Simulation summary

Crystal	Space group	Case	Functional	Work function [eV]
orthorhombic CoFe(010) slab	Cmmm, no. 65	8.0 Å slab	LDA	4.71